Calculated properties

| Formula | Space group | System | Functional | Remark | Result |
|---|---|---|---|---|---|
| Cd2 S3 Sn1 | I4/mmm | - | r²SCAN | doubtful: it includes the strain energy of another functional's geometry | enthalpy of formation -0.59 eV atom⁻¹ |
| Ga1 In2 Se3 | C2/m | - | PBEsol+D3 | - | hole conductivity effective mass (directional harmonic mean) 0.234 m0 |
| S1 Se1 Sn1 | - | nanosheet | optB88-vdW | doubtful | electron affinity (EA) 5.50 eV |
| Mo1 Ti1 | Cmmm | uniaxial strain ∥ [010]: -2.4%, transverse dimensions constant | SevenNet-l3i5 (machine-learned potential) | - | lowest ω_opt(Γ) (< 0 if imaginary) 113.2 cm-1 |
| Si3CO8 | Cmmm | - | PBEsol | - | cell volume per atom 7.6 Å³ per atom |
| Co1 F4 Fe1 | Cmmm | uniaxial strain ε = -2.4% along [010] | SevenNet-0 (machine-learned potential) | without LO-TO splitting | top zone-centre optical mode 459 cm-1 |
| CuMnP | P4/nmm | +1.2% uniaxial strain along [100] | PBE | - | unit cell dimension c 6.156 Å; calculated density 6.571 g cm⁻³; average nearest-neighbour interatomic distance 2.308 Å; shortest center-to-vertex distance in the Mn coordination polyhedron 2.247 Å; maximum first-shell bond length around manganese 2.247 Å; ⟨ε⊥⟩ -0.272 % |
| C1 N2 Nb2 W1 | P-6m2 | - | PBE | doubtful: it includes the strain energy of another functional's geometry | enthalpy of formation -0.62 eV atom⁻¹ |
| Hg1 Te2 Zn1 | R3m | ε_biax = +3% in the (0001) plane | LDA | - | theoretical band gap Eg 0.00 eV |
| Mg3SSeTe | Imm2 | - | PBE | doubtful | hole conductivity effective mass (directional harmonic mean) 0.720 m0 |
| Sc4InN5 | C2/m | +1.6% biaxial strain in the (001) plane, other dimensions held | PBE | - | average nearest-neighbour interatomic distance 2.248 Å; shortest center-to-vertex distance in the N coordination polyhedron 2.220 Å; maximum first-shell bond length around nitrogen 2.374 Å |
| LaYN2 | R-3m | - | PBE | - | ΔE relative to the C2/m configuration -9.333 meV/atom |